{"compound": "orthorhombic Sr-Ca-Ag-Pd compound SrCa₃Ag₃Pd", "space_group": "No. 25", "method": "r2SCAN", "remark": "doubtful", "mixing energy relative to SrCa₃Pd₄ and SrCa₃Ag₄ in the P4/mmm structure [meV per atom]": -3.323}